A Na_Zn-Cu_Zn pair in zincite (ZnO) (charge 0, spin 1, about Cs symmetry, nucleus: Zn with 4 O at 1.95 to 2.04 Å, 3.23 Å from the atom with the most spin, mean of 2 alike) was studied in PBEsol on HSE06 geometries, where its quadrupole coupling eQVzz/h of ⁶⁷Zn equals 10.3 MHz and its net spin on the atom (in its Voronoi cell) equals 0.010 electrons.

A Zn_Ga-Sn_Ga pair in InGaZnO₄ (space group P2/m) (Ga and Zn ordered in rows, charge +1, spin 1/2, about C1 symmetry, nucleus: Zn with 4 O at 1.93 to 1.97 Å, 2.54 Å from the atom with the most spin) was studied in r²SCAN on HSE06 geometries, where its quadrupole coupling eQVzz/h of ⁶⁷Zn equals -5.53 MHz and its net spin on the atom (in its Voronoi cell) equals 0.025 electrons.

Within DD-PBE0 on HSE06 geometries, a Zn_Al-C_O pair in α-Al₂O₃ (space group R3̄c) (charge +2, spin 1/2, about C1 symmetry, nucleus: Zn with 3 O at 1.85 to 2.13 Å and 1 C at 2.11 Å, part of the defect, 2.11 Å from the atom with the most spin) is found to have a quadrupole coupling eQVzz/h of ⁶⁷Zn of -29.7 MHz and a net spin on the atom (in its Voronoi cell) of 0.046 electrons.

A Zn_Al-Ge_Al pair in 2H-AlN (charge +1, spin 1/2, about C1 symmetry, nucleus: Zn with 4 N at 1.95 to 2.22 Å, part of the defect, 2.22 Å from the atom with the most spin) was studied in DD-PBE0 on HSE06 geometries, where its quadrupole coupling eQVzz/h of ⁶⁷Zn equals 52.3 MHz and its net spin on the atom (in its Voronoi cell) equals 0.048 electrons.